DFT results

[HSE06] Sr2PdCuN [P4/mmm] (remark: without LO-TO splitting): top optical phonon = 609 cm-1
[PET-MAD-S 1.6 (machine-learned potential)] Ga5C3N [P63mc]: volume = 12.2 Å³/atom